Computed values

Calculations on Mg on Al's site next to Sc on Al's site in wurtzite AlN (P63mc) (charge 0, spin 1/2, about Cs symmetry, nucleus: N with 4 Al at 1.89 Å, 2.9 Å from the atom with the most spin, mean of 2 alike) with r2SCAN on HSE06 geometries (remark: in a test radical the isotropic part was over 25% off the all-electron value) yield an a_iso(¹⁴N) of 3.67 MHz and a ¹⁴N anisotropic hyperfine constant b (A∥ = a + 2b) of 3.22 MHz.